Computed values

## clean Si(001) 2×1, reaction SiH2Cl2(g) → SiH2Cl* + Cl* (dissociative adsorption; the two halves go to the two atoms of one dimer) at whichever two nearby dimer atoms give the lowest path (bare Si and bare Si), 2.36 nm² slab cell
transition-state theory on RPBE//r2SCAN+rVV10 results
remark: r2SCAN+rVV10 missed its lab check on barriers
log10 of the rate of crossing the barrier in s⁻¹ (from the gas at 1 Torr, per free site, 400 °C): -1.0
log10 of the rate of crossing the barrier in s⁻¹ (from the gas at 1 Torr, per free site, 600 °C): -0.4
log10 of the rate of crossing the barrier in s⁻¹ (from the gas at 1 Torr, per free site, 800 °C): -0.1
log10 of the rate of crossing the barrier in s⁻¹ (from the gas at 1 Torr, per free site, 1000 °C): 0.2

## α-cristobalite SiO2(101) at a single-silanol coverage of 4.9 groups/nm², etch step (*O)2(*S)SiF + H2O(g) → (*O)2SiF(OH) + *SH (H2O breaking the Si-S back bond; S in place of one of the site's O neighbours), periodic slab with a lateral area of 1.63 nm²
transition-state theory on r2SCAN+rVV10 results
remark: this method missed its lab check on barriers
log10 of the rate of crossing the barrier in s⁻¹ (from the gas at 1 Torr, per free site, 25 °C): -13.5
log10 of the rate of crossing the barrier in s⁻¹ (from the gas at 1 Torr, per free site, 250 °C): -6.9
log10 of the rate of crossing the barrier in s⁻¹ (from the gas at 1 Torr, per free site, 600 °C): -3.2
log10 of the rate constant of crossing the barrier in s⁻¹ (from the adsorbed state, 25 °C): -12.4
log10 of the rate constant of crossing the barrier in s⁻¹ (from the adsorbed state, 250 °C): -1.8
log10 of the rate constant of crossing the barrier in s⁻¹ (from the adsorbed state, 600 °C): 3.8

## H-covered Si(001)-2×1, reaction SnCl2(g) + H* → SnHCl2* (insertion in a surface bond) at a surface Ge atom next to Si, 2.36 nm² cell
transition-state theory on RPBE//r2SCAN+rVV10 results
remark: not checked against measurements
log10 of the rate of crossing the barrier in s⁻¹ (from the gas at 1 Torr, per free site, 400 °C): -10.7
log10 of the rate of crossing the barrier in s⁻¹ (from the gas at 1 Torr, per free site, 600 °C): -7.8
log10 of the rate of crossing the barrier in s⁻¹ (from the gas at 1 Torr, per free site, 800 °C): -6.0
log10 of the rate of crossing the barrier in s⁻¹ (from the gas at 1 Torr, per free site, 1000 °C): -4.7